Computed values

[r2SCAN meta-GGA] Ti2(CN2)N2 (space group P-3m1): formation energy = -1.0 eV/atom